When near-interfacial V_In in an amorphous HfO2/In2O3 bilayer, both layers amorphous (in the amorphous In2O3, 3.0 Å away from interface 1) is calculated with HISS (remark: one site in one model; a metastable level in HSE06; includes a wider rearrangement of the stack; a broken-symmetry spin state; the same calculation in HSE06 missed its lab check), the transition level above valence band of amorphous In2O3 (+3/+2) is 1.36 eV and the transition level above valence band of amorphous In2O3 (+2/+1) is 1.20 eV.